DFT results

[hybrid DFT (HSE06)] HfO2 (Pca21), Sr on Hf's site: transition level above valence band (0/-2) = 1.18 eV, transition level below conduction band (0/-2) = 4.90 eV